Computed values

1. gallium monoarsenide, Gd dopant on a Ga site, neutral charge state: PBEsol (remark: from a small supercell, whose images affect the defect strongly) distance from Gd to As (the 4 nearest As) 2.72 Å, stretching force constant between Gd and As (the 4 nearest As) 7.4 eV/Å²